{"formula": "zinc-blende GaAs", "sg": "F-43m", "case": "C on As's site next to Sn on Ga's site, charge 0", "xc": "r2SCAN", "average partial charge from Bader analysis of 3 gallium atoms 2.6 Å away from the defect center [e]": 0.81, "average partial charge from Bader analysis of 3 arsenic atoms 3.3 Å away from the defect center [e]": -0.68, "average partial charge from Bader analysis of 5 arsenic atoms 4.0 Å away from the defect center [e]": -0.68, "average partial charge from Bader analysis of 3 arsenic atoms 4.8 Å away from the defect center [e]": -0.67, "average partial charge from Bader analysis of 3 gallium atoms 5.3 Å away from the defect center [e]": 0.67, "average partial charge from Bader analysis of 2 gallium atoms 5.6 Å away from the defect center [e]": 0.66}
{"formula": "vanadium disilicide", "sg": "No. 180", "case": "C40, tension ∥ [2-1-10], all other σij = 0", "xc": "RPBE", "Cauchy stress at 1% tensile strain [GPa]": 3.23, "Cauchy stress at 2.5% tensile strain [GPa]": 7.62, "Cauchy stress at 5% tensile strain [GPa]": 13.8, "Cauchy stress at 7.5% tensile strain [GPa]": 18.7, "Cauchy stress at 10% tensile strain [GPa]": 22.4, "Cauchy stress at 12.5% tensile strain [GPa]": 25.1}
{"formula": "RhCl3 adsorbed on Si-terminated MnP-type RhSi(011) (axes b < a < c) precovered with 8.2 I per nm²", "case": "1.58 nm² cell", "xc": "rev-vdW-DF2", "remark": "the layer rearranges into a higher form than its reference, and a lower one may exist", "shortest interfacial Rh–Si bond, adsorbate Rh to surface Si [Å]": 2.27, "shortest interfacial Cl–Rh bond, adsorbate Cl to surface Rh [Å]": 2.43, "shortest interfacial Cl–Si bond, adsorbate Cl to surface Si [Å]": 2.26, "d_max(Rh-Cl) within the adsorbate [Å]": 2.54}
{"formula": "gaseous GaMe2(iPr-amd)", "case": "name: (N,N'-diisopropylacetamidinato)dimethylgallium", "xc": "B2GP-PLYP-D3(BJ)//ωB97X-D3(BJ)", "remark": "not checked against measurements; the ion is at best metastable", "vertical electron detachment energy of the anion [eV]": 0.24}
{"formula": "amorphous In-Zn-O with In:Zn = 5:1", "case": "Zn atom (bonded to 5 O; to 4 O without the defect; 3.92 Å from the defect) at an O vacancy (charge +2; the missing O was bonded to 4 In; nearest metals In at 2.0 Å, In at 2.5 Å, In at 2.9 Å, In at 3.0 Å and Zn at 3.2 Å)", "xc": "r2SCAN", "remark": "such values missed their lab check; a learned potential made the glass; includes a lasting rearrangement of the glass", "⁶⁷Zn quadrupole coupling C_Q (eQV_zz/h) [MHz]": -14.8, "EFG asymmetry parameter η": 0.61}
{"formula": "amorphous Ga-Zn-O with Ga:Zn = 1:2", "case": "Ga atom (bonded to 3 O and 1 H; to 4 O without the defect; 1.74 Å from the defect) at an O vacancy holding one H (charge +1; as H on metal; the missing O was bonded to 3 Ga; nearest metals Ga at 1.8 Å, Ga at 1.9 Å, Ga at 2.5 Å, Zn at 3.4 Å and Zn at 3.6 Å)", "xc": "LAK on r²SCAN geometries", "remark": "such values missed their lab check; a learned potential made the glass; includes a lasting rearrangement of the glass", "gallium-71 quadrupolar coupling C_Q [MHz]": 31.4}
{"formula": "hexagonal lanthanum oxide", "case": "silicon on the lanthanum site paired with zirconium on the lanthanum site, energetically preferred configuration in each charge state", "xc": "HSE06", "remark": "not checked against measurements", "relaxation volume at charge +2, Fermi level at the top of the valence band [Å^3]": -5.7, "relaxation volume in charge state +2 with the Fermi level at the conduction band minimum [Å^3]": -4.0, "∂E^f/∂ε_biax, (001) plane, tensile ε > 0, q = +2, EF = VBM [meV/%]": 408, "rate of change of the formation energy with uniaxial-stress tensile strain along [100], q = +2, Fermi energy at the valence band edge, lowest value over orientations [meV/%]": 68, "max. dE_f/dε over orientations (uniaxial stress ∥ [100], tensile ε > 0, q = +2, EF = E_VBM) [meV/%]": 70}
{"formula": "niobium carbide", "sg": "No. 225", "case": "interstitial indium diffusion", "xc": "RPBE on r²SCAN geometries", "remark": "not checked against measurements; the ideal crystal is unstable in this method", "migration energy for three-dimensional diffusion [eV]": 3.58, "solution energy at the highest saddle point, relative to bulk In [eV]": 14.35, "ΔE (true interstitial − most stable form, on a host atom's site) [eV]": 2.03, "migration barrier for purely interstitial diffusion, without occupying a host lattice site [eV]": 1.55}
{"formula": "the gas-phase insertion ScBr3 + SiF2 → Sc(SiBrF2)Br2", "xc": "r²SCAN-D4//ωB97X-D3(BJ)", "remark": "the same calculation in ωB97M-V missed its lab check on transition metals' reaction enthalpies; a species has a lower isomer; the bond is only partly broken in the product", "ΔH of reaction at 298 K [kJ/mol]": -93.6}
{"formula": "splitting of an acac ligand from adsorbed Rh(acac)3, giving adsorbed Rh(acac)2 and co-adsorbed acac, on the rhodium (211) surface precovered with 0.6 CH3 per square nanometre", "case": "1.78 nm² cell, acac: acetylacetonate", "xc": "rev-vdW-DF2", "remark": "this method missed its lab check on clean surfaces' barriers; DFT didn't follow the whole path; the clean surface's value is doubtful", "transition-state energy relative to that on the clean surface, both referenced to the gas phase [eV]": -0.10}
{"formula": "a shorted capacitor of wurtzite AlN (0001) between IrAl(110) electrodes", "case": "8 cation planes thick, CsCl-type IrAl strained to fit the film, abrupt single-domain model, polarized from bottom to top, with one N vacancy in the outermost layer at the top interface, one per 83 Å², neutral cell, planes counted from the interface that the polarization points away from", "xc": "r²SCAN+rVV10", "remark": "not checked against measurements; the electrode is strained by up to 5.8%", "out-of-plane polar cation–anion displacement in cation layer 7 [Å]": 0.59, "out-of-plane polar cation–anion displacement in cation layer 8 [Å]": 0.63}
{"formula": "clean GaP(001)-2×4 with heterodimers", "case": "reaction Zn(C2H5)2(g) → ZnC2H5* + C2H5* (dissociative adsorption; ZnC2H5 goes to the P atom and C2H5 to the Ga atom) at the two atoms of one dimer (bare Ga and bare P), cell area 2.36 nm²", "xc": "r²SCAN+rVV10", "remark": "charges from the smooth valence density", "total Bader charge of the atoms that came from the gas, with the products adsorbed [e]": -0.05}
{"formula": "V_O–2H complex near the a-HfO2/monolayer MoS2 interface", "case": "1.1 angstroms inside the HfO2 (amorphous) from interface 1", "xc": "HISS", "remark": "one site in one model; the defect moves or rebonds away from this site; a lower structure may be missing; the passivant doesn't stay bonded at the defect; not checked against measurements", "ΔE_pass vs. H2 molecules, Fermi level at the monolayer MoS2 midgap (exothermic < 0) [eV]": -2.12}
{"formula": "metal-ferroelectric-metal stack of (001)-oriented P4mm KNbO3 and Ir(001) electrodes at zero bias", "case": "film of 16 cation planes, NbO2 (bottom) and KO (top) terminations, fcc Ir electrodes coherently strained to the film, sharp interfaces, monodomain, spontaneously switched from P down to P up", "xc": "LDA on r²SCAN+rVV10 geometries", "remark": "the same calculation in HSE06 missed its lab check; sensitive to the k-mesh; a band edge is near the Fermi level in r2SCAN+rVV10, so carriers may spill into the film", "n-type SBH (polarization away from the interface) [eV]": 0.11, "Schottky barrier for electrons ΦBn (P toward the contact) [eV]": -0.17, "p-type SBH (polarization away from the interface) [eV]": 1.42, "hole barrier height for polarization directed toward the interface [eV]": 1.70}
{"formula": "Mo(110)-(2×1)-O with O in threefold hollows at half-monolayer coverage", "case": "band of the antisymmetric C-H stretch of CH3 bonded to N (3 modes per cell) at the reacting site after the step SiMe3(NMe2) → SiMe3* + NMe2*, 1.1 nm² surface cell", "xc": "r²SCAN+rVV10", "remark": "the product may have lower forms", "avg. bond length (stretching bonds) [Å]": 1.096, "Cartesian IFC between the bonded atoms in the bond direction [eV/Å²]": 28.9}
{"formula": "an N vacancy with added S near the interface of Si3N4 on the polar faces of GaN", "case": "1.4 Å into the GaN from interface 1, the Ga face, (0001), of GaN against Si3N4", "xc": "TASK", "remark": "one site in one model; shallow levels aren't counted", "stable charge state q for EF anywhere in the GaN band gap [e]": 1}